{"compound": "Ag9Cu", "space_group": "P4/m", "system": "(110) surface, 18.0 Å film", "method": "hybrid DFT (HSE06)", "work function [eV]": 3.9}
{"compound": "NiHfGe", "space_group": "No. 62", "system": "(100) facet, 9.7 Å slab", "method": "hybrid DFT (HSE06)", "work function [eV]": 4.5}
{"compound": "FeReP", "system": "slab cut parallel to the (010) plane, around 8 angstroms thick, outermost iron swapped out for chromium", "method": "DFT (PBEsol)", "work function [eV]": 4.5}
{"compound": "Mn2Fe3Al4", "system": "(10-10) film, about 14 Å thick (on the ordered crystal's own axes)", "method": "DFT (r2SCAN)", "remark": "doubtful", "work function [eV]": 4.0}